* Mo₂V₂S₅Se₃ [Pm], neutral selenium antisite on the molybdenum site (Se_Mo) (next to 6 S), simulation box of 24 atoms: rVV10 density of states within about 0.4 eV of the Fermi level 0.526 states/eV per atom
* Ca3Zn [Pnma], (010) surface, 14.9 Å film: HSE06 work function 2.65 eV